compound  case  method  remark  result
7 at.% F-doped silica glass (SiOF) modeled as Si36F8O68  reaction Si-F + NH3 → Si-NH2 + HF of one molecule with one Si-F bond, at one 1.58 Å bond picked for a low transition state, with the attacked Si bonded to F at 1.58, O at 1.60, O at 1.61 and O at 1.62 Å, and the leaving F to Si at 1.58 Å, the 2nd of 2 such  PBE0-D3(BJ) on r2SCAN+rVV10 geometries  the glass is a bond-switching model; the highest of 2 saddles  calculated zone-center band gap of the transition-state supercell 8.22 eV
hydrogenated amorphous silicon carbonitride (SiCN:H) with 21% H (modelled as Si46N32C26H28)  reaction Si-H + NH3 → Si-NH2 + H2 of one molecule with one Si-H bond, at one 1.49 Å bond picked as typical, with the attacked Si bonded to 1 H, 1 N and 2 C, and the leaving H to 1 Si  r2SCAN+rVV10  the glass is a bond-switching model; this glass's gap and easiest reactions may be those of defects; the highest of 2 saddles; a higher saddle may lie on the way  calculated zone-center band gap of the transition-state supercell 2.54 eV
SiOCN glass (H atomic fraction 11%, model stoichiometry Si40O40N18C10H14)  reaction Si-C + H2 → Si-H + H-C of one molecule with one Si-C bond, one typical site, d(Si–C) = 1.84 Å, ∠Si–C–X = 106°, 113° and 114° to this bond, attacked Si coordination 1 O + 2 N + 1 C, leaving C coordination 2 H + 2 Si  PBE0-D3(BJ) on r2SCAN+rVV10 geometries  the glass is a bond-switching model  calculated electronic gap of the cell at k = 0 before the gas molecule enters 6.67 eV; calculated Eg(Γ) of the cell in the reactant complex 6.73 eV; calculated zone-center band gap of the transition-state supercell 6.01 eV; calculated zone-center band gap of the reacted supercell 6.59 eV
borophosphosilicate glass with a 3:2:14 molar ratio of boron to phosphorus to silicon (model composition Si28B6P4O75)  reaction P=O + NH3 → P(NH2)-OH of one molecule with one P=O bond, at one 1.45 Å bond picked for a low transition state, with the attacked P bonded to O at 1.45, O at 1.56, O at 1.57 and O at 1.58 Å, and the double bond's O to P at 1.45 Å, the 2nd of 2 such  PBE0-D3(BJ) on r2SCAN+rVV10 geometries  the glass is a bond-switching model  calculated electronic gap of the cell at k = 0 before the gas molecule enters 7.77 eV; calculated Eg(Γ) of the cell in the reactant complex 6.68 eV; calculated zone-center band gap of the transition-state supercell 6.90 eV; calculated zone-center band gap of the reacted supercell 6.73 eV
hydrogenated a-SiC containing 42 atom % H (Si40C44H60 supercell)  reaction Si-CH3 + H2 → Si-H + CH4 of one molecule with one Si-CH3 bond, at a representative 1.88 Å Si–C bond, with the attacked Si coordinated by 4 C, and the leaving C by 3 H and 1 Si at 109°, 112° and 113° to that bond  PBE0-D3(BJ) on r2SCAN+rVV10 geometries  the glass is a bond-switching model  calculated electronic gap of the cell at k = 0 before the gas molecule enters 4.57 eV; calculated Eg(Γ) of the cell in the reactant complex 4.56 eV; calculated zone-center band gap of the transition-state supercell 4.57 eV; calculated zone-center band gap of the reacted supercell 4.57 eV
P-doped silica glass (PSG, atomic P/Si = 1/8, Si32P4O74 supercell)  reaction Si-O + HCl → Si-Cl + H-O of one molecule with one Si-O bond, for one representative 1.62 Å Si–O bond, attacked Si coordinated by 4 O, leaving O by 2 Si, Si–O–Si angle 141°  PBE0-D3(BJ) on r2SCAN+rVV10 geometries  the glass is a bond-switching model  calculated electronic gap of the cell at k = 0 before the gas molecule enters 7.85 eV; calculated Eg(Γ) of the cell in the reactant complex 7.22 eV; calculated zone-center band gap of the reacted supercell 6.89 eV
ZrO2 (amorphous)  reaction Zr-O + NH3 → Zr-NH2 + H-O of one molecule with one Zr-O bond, for one representative 2.04 Å Zr–O bond, attacked Zr coordinated by 6 O, leaving O by 3 Zr, at 106° and 142° to the breaking bond  r2SCAN+rVV10  a learned potential made the glass  calculated electronic gap of the cell at k = 0 before the gas molecule enters 4.16 eV
amorphous SiCN:H with a hydrogen content of 39 at.% (simulation cell Si36N22C28H54)  reaction Si-H + HCl → Si-Cl + H2 of one molecule with one Si-H bond, at one 1.5 Å bond picked for a low product, with the attacked Si bonded to 1 H, 1 N and 2 C, and the leaving H to 1 Si  PBE0-D3(BJ) on r2SCAN+rVV10 geometries  the glass is a bond-switching model  calculated electronic gap of the cell at k = 0 before the gas molecule enters 5.49 eV; calculated Eg(Γ) of the cell in the reactant complex 5.53 eV; calculated zone-center band gap of the transition-state supercell 4.62 eV; calculated zone-center band gap of the reacted supercell 5.56 eV